Calculated properties

Within r2SCAN meta-GGA, AgCoNi2 in Imm2 is found to have a net magnetization of 0.8 Bohr magnetons per atom.
Within DFT-LDA, PbMn2Cl6 in P-31m (+2% uniaxial strain along [0001]) is found to have a net magnetization of 1.1 Bohr magnetons per atom.
Within r2SCAN-L, Cr4SnS8 in F-43m (spin-parallel state) is found to have a net magnetization of 0.9 Bohr magnetons per atom.
ScTiFe2 in P4/mmm was studied in GGA-PBEsol, where its net magnetization equals 0.1 Bohr magnetons per atom.
Within rVV10, W2VSnS8 in Imm2 (-0.75% biaxial strain in the (010) plane) is found to have a net magnetization of 0.1 Bohr magnetons per atom.
Within BEEF-vdW, Au5Ni4 in C2/m (ferromagnetic configuration) (remark: doubtful) is found to have a net magnetization of 0.1 Bohr magnetons per atom.
Within GGA-PBEsol, Li2GaMnSe4 in P2/m (spins alternating (001) planes) is found to have a net magnetization of 0.0 Bohr magnetons per atom.
Ag2TlFeS4 in I-4 (lattice parameters set to Ag2TlInS4 values) was studied in OFR2, where its net magnetization equals 0.6 Bohr magnetons per atom.
Within MGGAC, FeCo4Ni2 in R3m is found to have a net magnetization of 1.6 Bohr magnetons per atom.
ErSeBr in Pmmn (lattice parameters set to ErSeI values) was studied in rVV10, where its net magnetization equals 1.0 Bohr magnetons per atom.
Within r2SCAN meta-GGA, FeCuSbAsSe6 in R3 is found to have a net magnetization of 0.2 Bohr magnetons per atom.
Within HSE06 hybrid DFT, Ta4OsFe3 in P4/mmm is found to have a net magnetization of 0.6 Bohr magnetons per atom.